Computed values

compound, system, functional, d(Si–Si) at the TS (bond formed) [Å], d(Cl–Si) at the TS (bond formed) [Å], TS bond length of the Si–Cl bond that is cleaved [Å], lower limit of the transition-state imaginary frequency [cm⁻¹]
"2×1-reconstructed Si(001) with rebonded SB steps, otherwise H-terminated", "reaction SiH3Cl(g) → SiH3* + Cl* (dissociative adsorption) at the two atoms of the upper terrace's last dimer (bare Si and bare Si), cell cross-section 4.73 nm² parallel to the surface", r²SCAN+rVV10, 3.06, 2.39, 2.20, 128